Simulation summary

With r2SCAN + SOC + Boltzmann transport with a constant mean free path, we obtain for hexagonal CuSe (at the r2SCAN equilibrium geometry) (remark: the same calculation in r2SCAN missed its lab check; so anisotropic that a polycrystal's value can lie far from the mean) an ordinary RH (B ∥ a, B → 0, 295 K) of 4.92 ×10⁻¹⁰ m³/C, a low-field ordinary Hall coefficient RH at 295 K for B ∥ c of 7.79 ×10⁻¹⁰ m³/C and an ordinary Hall coefficient R0 in the weak-field limit at 295 K, averaged over directions (negative for electron-like carriers) of 5.88 ×10⁻¹⁰ m³/C.

Calculations on SrNiIn4 [Cmcm] (relaxed using the r2SCAN functional, a the shortest axis and b the longest) with LAK + Boltzmann transport with a constant relaxation time (remark: the same calculation in r2SCAN missed its lab check on Hall coefficients for a constant mean free path) yield an ordinary RH (B ∥ a, B → 0, 295 K) of -0.945 ×10⁻¹⁰ m³/C, an ordinary low-field Hall coefficient RH for B ∥ b at 295 K (negative for electrons) of 0.319 ×10⁻¹⁰ m³/C, a low-field ordinary Hall coefficient RH at 295 K for B ∥ c of 2.17 ×10⁻¹⁰ m³/C and an ordinary Hall coefficient R0 in the weak-field limit at 295 K, averaged over directions (negative for electron-like carriers) of 0.515 ×10⁻¹⁰ m³/C.

Calculations on CaAu2 [Imma] (relaxed using the r2SCAN functional, a the shortest axis and c the longest) with HSE06 + Boltzmann transport with a constant mean free path (remark: the same calculation in r2SCAN missed its lab check) yield an ordinary RH (B ∥ a, B → 0, 295 K) of -6.90 ×10⁻¹⁰ m³/C, an ordinary low-field Hall coefficient RH for B ∥ b at 295 K (negative for electrons) of -2.77 ×10⁻¹⁰ m³/C, a low-field ordinary Hall coefficient RH at 295 K for B ∥ c of -3.84 ×10⁻¹⁰ m³/C and an ordinary Hall coefficient R0 in the weak-field limit at 295 K, averaged over directions (negative for electron-like carriers) of -4.50 ×10⁻¹⁰ m³/C.

Calculations on L12 NbRu3 with r2SCAN + Boltzmann transport with electron-phonon scattering (remark: this method missed its lab check on Hall coefficients for a constant mean free path) yield an ordinary RH (295 K, B → 0) of 2.08 ×10⁻¹⁰ m³/C and a phonon-limited Hall mobility μH at 295 K of 16 cm2/V·s.